A Ta interstitial defect in MgAl2O4 spinel was studied in DFT (r2SCAN), where its d_min(Ta–O), q = -1 equals 1.87 Å. The reaction Br(g) → Br(surface) on ruthenium (10-10) surface, bare before adsorption, with 13.1 × 10¹⁴ Br atoms/cm² adsorbed (surface unit cell of 0.92 nm²) was studied in r²SCAN+rVV10 (remark: this method missed its lab check; a rebuilt layer, which a real surface needn't reach; r2SCAN+rVV10's magnetism here may be an artefact), where its average reaction energy from zero to this coverage equals -2.83 eV. Si on Ti's site paired with one Ti vacancy in TiSi (Pnma) was studied in DFT (r2SCAN) (remark: not checked against measurements; its lowest form is 2 × Ti vacancy plus Si interstitial; a lower path may exist; uses lower magnetic states in which it wasn't relaxed), where its migration volume ΔV_m (∥ a) equals 5.6 Å3 and its effective attempt frequency ν* from the Vineyard formula, a direction equals 49 THz. Within hybrid DFT (HSE06), Mg on Hf's site near the interface of amorphous HfO2 on amorphous SiO2 (0.2 Å into the amorphous SiO2 from interface 2, at a site bonded to 7 O) (remark: one site in one model; a metastable level; not converged with the cell's size; this method missed its lab check; includes rebonding) is found to have a vertical charge transition level above the VBM of amorphous HfO2 (charge -1 → -2) of 2.78 eV, a Franck-Condon shift in the final state of the -1 → -2 charge transition of 1.93 eV and a configuration coordinate displacement ΔQ for the -1/-2 transition of 15.5 amu^½ Å. Mo substituted for Si at the (113) twin boundary in TiSi2 (C54 structure) (2.79 solute atoms per nm², with a the shortest axis and c the longest) was studied in PBEsol + Landauer transport (remark: the same calculation in r2SCAN missed its lab check on pure metals' clean boundaries; may not be converged), where its ΔRA relative to the clean boundary equals 0.15 fΩ m², its specific resistance equals 1.80 fΩ m², its average reflection probability R equals 52.0 % and its G/A (Landauer) equals 0.2883 ×10¹⁵ S/m². Within DD-r²SCAN, a H interstitial defect adjacent to a P substitutional on C in 4H-SiC (cubic-like C lattice site (k), N↑ − N↓ = 0 at charge +2 and 1 at charge +1 (moments in μB), local-minimum but not lowest-energy structure at charge +1) (remark: one charge is never the lowest (negative U); it has rearranged away from the named sites; the pair isn't bound at some charges; from an extrapolated curve; such barriers missed their lab check, and real ones can be far lower) is found to have an E_b,n (classical, CC diagram, q = +2 before capture) of 0.05 eV and an E_b (Marcus), electron capture, q = +2 of 0.03 eV. Within r²SCAN with half a core hole, an O atom (of a hydroxyl; neighbours Ga at 1.98 Å (which has 5 O), Ga at 2.10 Å (5 O), In at 2.14 Å (6 O); H at 1.005 Å; 1.01 Å from the defect) at interstitial H (charge +1; as a hydroxyl; nearest metals Ga at 2.5 Å, Ga at 2.6 Å, In at 2.7 Å, In at 2.8 Å and In at 2.9 Å) in amorphous In-Ga-O with In:Ga = 2:1 (convolved with a 1 eV broadening function, energies calibrated on the observed peak of ZnO) (remark: not checked against measurements; a learned potential made the glass) is found to have an O K-edge XAS peak cross-section (1st of 3 peaks) of 0.81 Mb, an absolute height of the 2nd of 3 peaks in the oxygen K-edge absorption spectrum of 1.05 Mb and a maximum cross-section of the 3rd of 3 peaks in the O K-edge absorption spectrum of 1.48 Mb. In on Ga's site at the P core of the 90° Shockley partial in GaP (F-43m) (Burgers vector 1/6⟨112⟩, line along ⟨110⟩, glide plane (111), core structure: glide set, with the double-period reconstruction, one defect per 15.4 Å of line) was studied in HSE06 on r²SCAN geometries (remark: the same calculation in r2SCAN missed its lab check in Si; the core shifts or is rebuilt, so it depends on the defects' spacing; includes the potential of a charged line, which depends on the cell), where its E_b to the dislocation (E_b > 0 attractive), E_F − E_VBM = 0.52 eV equals 0.33 eV and its E_b to the dislocation (E_b > 0 attractive), E_F − E_VBM = 1.48 eV equals 1.18 eV. Within DD-PBE0 on HSE06 geometries, a Zr substitutional on Al adjacent to an O substitutional on N in wurtzite AlN (P63mc) (charge +1, spin 1/2, about Cs symmetry, nucleus: Al with 4 N at 1.86 to 1.90 Å, 3.19 Å from the atom with the most spin, mean of 2 alike) is found to have a ²⁷Al quadrupolar coupling constant of -2.75 MHz and a spin density integrated over the atom's Voronoi cell of 0.006 electrons. Within DFT (r2SCAN), interstitial Br (Br_i) diffusion in MoN (Pnma) (resting state Br_N plus kicked-out N, rate-limiting saddle of three-dimensional migration, CN = 6 N + 4 Mo, off-lattice host N and Mo) is found to have a Bader charge on Br of -0.27 e and a bromine atomic volume V from Bader partitioning of 14.6 Å3. Within HISS, hydrogen interstitial (H_i) in a-In-Hf-Zn-O with In:Hf:Zn = 3:1:2 (remark: a learned potential made the glass; not checked against measurements; some of its traps are shallow in r2SCAN, and may ionise in a larger cell) is found to have a standard deviation over samples of the +1/-1 transition level, between each charge's most stable site of 0.25 eV. A P substitutional on S adjacent to a C substitutional on S in 2H-MoS2 (2H polytype, at the measured lattice, charge -1, atom: Mo with 1 C at 2.01 Å, 4 S at 2.38 to 2.39 Å and 1 P at 2.43 Å, 2.0 Å from the defect) was studied in HSE06 ΔSCF on r²SCAN geometries (remark: such values missed their lab check, which had only other elements), where its Mo 3d core-level shift relative to the perfect crystal equals -0.86 eV. Within TASK, an O vacancy near the interface of nitrided SiO2 on 4H-SiC(11-20) (4.6 Å from interface 1 in a-SiO2, coordinated by 2 Si) (remark: one site in one model; the same calculation in HSE06 missed its lab check) is found to have an effective correlation energy U_eff at charge state +1 of -2.31 eV. Within LAK on r²SCAN geometries, an In atom (bonded to 4 O at 1.99 to 2.18 Å) in glassy In2O3 (quenched structure 5, no defects) (remark: such values missed their lab check, which had only other elements; a learned potential made the glass) is found to have a ¹¹⁵In NQCC (C_Q) of -275 MHz. Within B3LYP-D4/C-PCM, the first transition state in the aqueous cleavage of the Sn-O bond of Sn(CH3)(OH)2-OSn(OH)2CH3 (a cluster model of a tin-oxo resist) by HF with H3O⁺ (3 further explicit waters, etchant at 1 mol/L, its parts already together, a path on which the metal first binds the new group; at this point: Sn-F forms and H transfer) (remark: the vibrations don't confirm a saddle) is found to have an internuclear distance of the scissile Sn–O bond to the leaving group of 2.056 Å, a modulus of the imaginary frequency ω_i of 21 cm^-1, a length of the partially formed Sn-F bond of 2.969 Å and an attack angle relative to the bond to the leaving group of 72 deg. The reaction La(dmae)* + F* + Hdmae(g) → La(dmae)2* + HF(g) (dmae = 2-dimethylaminoethoxide) at a top La atom (originally bonded to 9 F) on LaF3 (0001) (surface unit cell of 1.33 nm²) was studied in rev-vdW-DF2//r²SCAN+rVV10 (remark: not checked against measurements; a state may be metastable; crowded by its periodic images), where its reaction energy of the ligand uptake step equals 0.04 eV. A Cl atom (bonded to Mo, and to Zr of the surface; one of 2 alike) of intact adsorbed MoOCl4 on surface-hydroxylated m-ZrO2(-111) (4.5 OH_br/nm²) (θ = 0.75 nm⁻²) was studied in r²SCAN ΔSCF on r²SCAN+rVV10 geometries (remark: its lab check passed, but had no case like this; a bond of the surface opens), where its BE(Cl 2p3/2) relative to E_vac of the surface prior to adsorption (single-line experimental calibration) equals 203.07 eV. The reaction O-Sb(OEt)2* + Te(SiMe3)2 → O-Sb(OEt)(Te(SiMe3))* + SiMe3(OEt) (ligand swap with a co-reactant; following O-H* + Sb(OEt)3 → O-Sb(OEt)2* + EtOH; the grafted Sb is bonded to one O of the surface) on alpha-cristobalite SiO2 (101) surface, single silanol coverage 4.9 /nm² (surface cell area 1.63 nm²) was studied in r²SCAN+rVV10 (remark: not checked against measurements), where its transition-state energy relative to the adsorbed state equals 0.87 eV, its ΔE_TS with reactants at infinite separation as reference equals 0.09 eV and its E_b,rev referenced to the adsorbed products equals 0.84 eV. An O atom (neighbours Zn at 1.90 Å (which has 4 O), Zn at 1.92 Å (4 O), Zn at 1.99 Å (4 O), In at 2.19 Å (5 O)) in amorphous In-Ga-Zn oxide (In:Ga:Zn = 2:1:3) (defect-free, quenched sample 7) was studied in LAK ΔSCF on r²SCAN geometries (remark: not checked against measurements; a learned potential made the glass), where its core-electron binding energy shift ΔCEBE of O 1s from the O mean in the defect-free film equals 0.20 eV. Sc on Zn's site in ZnTe (F-43m) was studied in r²SCAN+rVV10 with HSE06 band edges + a polaron self-interaction correction (remark: a charge may not be stable; this method missed its lab check on levels), where its ZPL energy for hole capture by the 0 charge state equals 1.68 eV, its lattice relaxation energy for hole capture by the 0 charge state equals 0.14 eV and its free-to-bound emission linewidth at 300 K (hole capture in charge state 0) equals 0.20 eV. the reaction RhCp(CO)2* → Rh(cyclo[CCHCHCHCH])(CO)2* + H* on Rh(100) was studied in harmonic transition-state theory on rev-vdW-DF2 (remark: this method missed its lab check on barriers), where its log10 of the reactive sticking probability at 300 °C equals 0.0. A Si atom (in a molecule with no bond to the surface; bonded to 3 O and C) of intact adsorbed (3-aminopropyl)triethoxysilane on β-Si3N4(0001) with 6.0 NH2 and 6.0 NH per nm² (coverage 0.67 per nm²) was studied in r²SCAN on r²SCAN+rVV10 geometries, where its atoms-in-molecules (AIM) charge on Si in the ground state equals 3.09 e, its QTAIM charge of Si in the presence of the core hole, including the hole's charge equals 2.94 e and its change in adsorbate Bader electron population from the ground state to the core-hole state (overestimates electron transfer) equals 0.06. Ir_i in amorphous GeSe (q = -1, midgap Fermi level, mean over the most stable site in each supercell) was studied in DFT (r2SCAN) (remark: not checked against measurements; a learned potential made the glass), where its solution energy referenced to bulk Ir equals -0.61 eV and its E_sol (ref. free Ir atom) equals -7.71 eV. polar orthorhombic (Pca21) Hf0.5Zr0.5O2 with Sc on 9.38% of the cation sites and P on 9.38% of the cation sites (fully relaxed, single Hf13Zr13Sc3P3O64 SQS) was studied in hybrid DFT (HSE06) (remark: not checked against measurements), where its lattice constant a equals 5.307 Å, its b-axis lattice constant equals 5.016 Å and its c equals 5.065 Å. The reaction C2H5* → H* + C2H4(g) (β-hydride elimination; the group's β H atom goes to the Ge atom that bore the alkyl) at the two atoms of one dimer (Ge-C2H5 and Ge-H) on otherwise H-covered Ge(001)-2×1 (2.56 nm² cell) was studied in r²SCAN+rVV10 (remark: other bonds change too), where its ZPE correction to the barrier equals -0.23 eV and its zero-point correction to ΔE_rxn, to the separated products equals -0.22 eV. V_O with SH added, near the amorphous HfO2/amorphous In2O3 interface (0.6 Å from interface 1 on the amorphous In2O3 side) was studied in DFT (r2SCAN) (remark: one site in one model; shallow levels aren't counted; the passivant doesn't stay bonded at the defect; includes a wider rearrangement of the stack; its depth differs with its charge), where its stable defect charge at E_F − E_V = 0, with E_V that of a-In2O3 equals 5 e. Within LAK on r²SCAN geometries, a Zn atom (bonded to 3 O and 1 H; to 4 O without the defect; 1.71 Å from the defect) at an O vacancy holding one H (charge +1; as H on metal; the missing O was bonded to 1 In and 2 Zn; nearest metals Zn at 1.8 Å, Zn at 1.9 Å, In at 2.4 Å, In at 3.4 Å and Zn at 3.5 Å) in amorphous In-Zn-O with In:Zn = 1:1 (remark: such values missed their lab check; a learned potential made the glass) is found to have a ⁶⁷Zn quadrupole coupling constant (C_Q) of -16.7 MHz. the attack of aqueous OH⁻ that breaks the Si–Si bond of the Si cluster model SiF3-SiF3 (3 additional explicit water molecules, 1 M etchant, associative mechanism) was studied in ωB97M-V/SMD//B3LYP-D4 (remark: this method missed its lab check), where its gas-phase electronic energy term in the Gibbs free energy barrier ΔG‡ at 25 °C equals -1.4 kJ mol⁻¹, its implicit solvation contribution to the free energy barrier at 25 °C equals -26.1 kJ mol⁻¹, its contribution of the zero-point energy change to the free energy of activation at 25 °C equals 7.6 kJ mol⁻¹, its finite-temperature enthalpy correction to the Gibbs free energy barrier (without ZPVE) at 25 °C equals -0.4 kJ mol⁻¹ and its −TΔS‡ at 25 °C equals 55.8 kJ mol⁻¹. the gas-phase reaction of RhCl3 with CH3C(O)OH to form Rh(CH3C(O)O)Cl2 by proton transfer and HCl elimination was studied in transition-state theory with Eckart tunneling on PW6B95-D3(BJ)//ωB97X-D3(BJ) (remark: the same calculation in ωB97M-V missed its lab check on rates; a ground state's spin is unsure; needs a change of spin, so may be far slower; overstated, as the saddle lies below the reactants), where its singlet-channel log₁₀[k_∞(100 °C)/(cm³ molecule⁻¹ s⁻¹)] equals -11.8, its singlet-channel log₁₀[k_∞(200 °C)/(cm³ molecule⁻¹ s⁻¹)] equals -12.5, its singlet-channel log₁₀[k_∞(300 °C)/(cm³ molecule⁻¹ s⁻¹)] equals -12.9 and its singlet-channel log₁₀[k_∞(400 °C)/(cm³ molecule⁻¹ s⁻¹)] equals -13.1. A Bi substitutional on In in ordered In0.75Al0.25As (P-43m) (ordered alloy) was studied in hybrid DFT (HSE06) (remark: spin-orbit coupling matters here, and is left out; a charge may not be stable), where its ε(+2/+1) − E_v equals 0.29 eV and its E_c − ε(+2/+1) equals 0.74 eV. Within r²SCAN ΔSCF on r²SCAN+rVV10 geometries, a Pt atom (bonded to 4 C, and to As of the surface) of intact adsorbed Pt(MeCp)Me3 on clean GaAs(110) slab (θ = 0.74 nm⁻²) (remark: its lab check passed, but had no case like this; partly dissociated, with a bond stretched by over 18%; its calibration, in a metal, may not carry over; less sure for a transition metal in a compound) is found to have a BE(Pt 4f7/2) relative to E_vac of the surface prior to adsorption (single-line experimental calibration) of 78.35 eV. Within DFT (r2SCAN), an In atom (bonded to 5 O; 3.42 Å from the defect) at an O vacancy (charge +2; the missing O was bonded to 3 In and 1 Zn; nearest metals Zn at 2.1 Å, In at 2.4 Å, In at 2.5 Å, In at 2.6 Å and In at 3.1 Å) in amorphous In-Zn oxide (In:Zn = 5:1) (remark: such values missed their lab check, which had only other elements; a learned potential made the glass) is found to have a ¹¹⁵In NQCC (C_Q) of 283 MHz and a η (EFG) of 0.80.